orthorhombic Ca2In2O5 (space group Ima2)
functional: r²SCAN
n (E ∥ a): 1.989
refractive index for polarisation parallel to the b-axis: 1.969
index of refraction for c-polarized light: 1.977

Au2SnS3 (space group Cmc21)
functional: r²SCAN
n (E ∥ a): 2.326
refractive index for polarisation parallel to the b-axis: 2.691
index of refraction for c-polarized light: 2.682

CdSb2 (space group Pna21)
functional: r2SCAN and r2SCAN+rVV10
n (E ∥ a): 3.395
refractive index for polarisation parallel to the b-axis: 3.486
index of refraction for c-polarized light: 3.532

BeGeN2 (space group Pna21)
functional: r²SCAN
n (E ∥ a): 2.213
refractive index for polarisation parallel to the b-axis: 2.196
index of refraction for c-polarized light: 2.247

monoclinic boron carbide (B4C) (space group Cm)
functional: r²SCAN
refractive index n for polarisation along θ = 21° from z, φ = 0° from x: 2.579
refractive index for polarisation parallel to the b-axis: 2.611
refractive index n for polarisation along θ = 69° from z, φ = 180° from x: 2.619
expt.: B4C (R-3m): refractive index 3.19 (at 18500 nm)

tetragonal lithium pyrosilicate (Li6Si2O7) (space group P-421m)
functional: r²SCAN
ordinary refractive index: 1.599
index of refraction for c-polarized light: 1.606

orthorhombic YAsS3 (space group Ama2)
functional: r2SCAN and r2SCAN+rVV10
n (E ∥ a): 2.369
refractive index for polarisation parallel to the b-axis: 2.444
index of refraction for c-polarized light: 2.419

monoclinic ZrTi2O6 (space group Cm)
functional: r²SCAN
refractive index n for polarisation along θ = 26° from z, φ = 180° from x: 2.248
refractive index n for polarisation along θ = 64° from z, φ = 0° from x: 2.355
refractive index for polarisation parallel to the b-axis: 2.362

Ca2ZnWN4 (space group Pmn21)
functional: r²SCAN
n (E ∥ a): 2.379
refractive index for polarisation parallel to the b-axis: 2.191
index of refraction for c-polarized light: 2.290

monoclinic ordered SiTe0.5Se1.5 (space group Cm)
functional: r²SCAN
refractive index n for polarisation along θ = 63° from z, φ = 180° from x: 2.050
refractive index n for polarisation along θ = 27° from z, φ = 0° from x: 2.236
refractive index for polarisation parallel to the b-axis: 2.578

tetragonal MgCd2ZnTe4 (space group I-4)
functional: r2SCAN and r2SCAN+rVV10
ordinary refractive index: 2.610
index of refraction for c-polarized light: 2.595

monoclinic Ca4Al2Si2O11 (space group C2)
functional: r²SCAN
refractive index for polarisation parallel to the b-axis: 1.784
refractive index n for polarisation along θ = 80° from z, φ = 0° from x: 1.785
refractive index n for polarisation along θ = 10° from z, φ = 180° from x: 1.807

orthorhombic NaLa(CO3)2 (space group Pmc21)
functional: r²SCAN
n (E ∥ a): 1.755
refractive index for polarisation parallel to the b-axis: 1.737
index of refraction for c-polarized light: 1.623

gamma-In2Se3 (space group P61)
functional: r2SCAN and r2SCAN+rVV10
ordinary refractive index: 2.620
index of refraction for c-polarized light: 2.588

orthorhombic BiGa2OF7 (space group Imm2)
functional: r²SCAN
n (E ∥ a): 1.584
refractive index for polarisation parallel to the b-axis: 1.629
index of refraction for c-polarized light: 1.622

ZnBeS2 (space group Pmn21)
functional: r²SCAN
n (E ∥ a): 2.269
refractive index for polarisation parallel to the b-axis: 2.304
index of refraction for c-polarized light: 2.279

rhombohedral Cu3TaTe3S (space group R3m)
functional: r²SCAN
ordinary refractive index: 2.904
index of refraction for c-polarized light: 2.767

tetragonal AgInSnSe4 (space group I-4)
functional: r2SCAN and r2SCAN+rVV10
ordinary refractive index: 2.797
index of refraction for c-polarized light: 2.817

wurtzite magnesium telluride (space group P63mc)
functional: r²SCAN
ordinary refractive index: 2.219
index of refraction for c-polarized light: 2.241

CuPt-ordered Ga2AsP (space group R3m)
functional: r²SCAN
ordinary refractive index: 3.216
index of refraction for c-polarized light: 3.212

rhombohedral Li7NbO6 (space group R3)
functional: r²SCAN
ordinary refractive index: 1.825
index of refraction for c-polarized light: 1.872

rhombohedral thallium arsenic selenide (Tl3AsSe3) (space group R3m)
functional: r2SCAN and r2SCAN+rVV10
ordinary refractive index: 3.322
index of refraction for c-polarized light: 3.103
expt.: refractive index 3.35 (in the basal plane, n_infinity, electronic long-wavelength limit), refractive index 3.16 (along c)

trigonal BaMg2BiSb (space group P3m1)
functional: r2SCAN and r2SCAN+rVV10
ordinary refractive index: 3.094
index of refraction for c-polarized light: 3.098

Mg2TeSe (space group R3m)
functional: r²SCAN
ordinary refractive index: 2.163
index of refraction for c-polarized light: 2.158